Simulation summary

V_Ge near the interface of Si0.75Ge0.25 grown pseudomorphically on Si(001), 7.6 Å into the Si0.75Ge0.25 from interface 1, at a site bonded to 2 Ge + 2 Si, Fermi level at the VBM of Si0.75Ge0.25, against Ge; HSE06 hybrid DFT (remark: one site in one model; a nearby site is lower; a lower state of another sort isn't counted; not checked against measurements); E^f (q = -2) 4.58 eV
gas-phase dissociation Ru(EtCp)Et → RuEt + EtCp; B2GP-PLYP-D3(BJ)//ωB97X-D3(BJ) (remark: not checked against measurements; a species has a lower, rearranged form); bond dissociation energy D_0 4.60 eV